Task: estimate the PBEsol+DMFT result for CrGa2AlO6 in R3.
Answer: largest screened d-shell local moment in the paramagnetic phase 2.940 Bohr magnetons and largest instantaneous d-shell moment m_inst 3.070 Bohr magnetons

Q: What does SevenNet-0 (machine-learned potential) give for HgCd2O3 in Imm2, orthorhombic?
A: The E_form is -0.76 eV/atom.

Task: estimate the GGA-PBEsol result for Heusler CuNi2Sb.
Answer: volume 12.8 A^3/atom

Q: What does rev-vdW-DF2 give for a neutral titanium vacancy defect (site 1 of 2) in Ti3C2O in C2/m, monoclinic (36-atom supercell)?
A: The average DOS within approximately ±0.4 eV of the Fermi level is 0.299 states/eV per atom.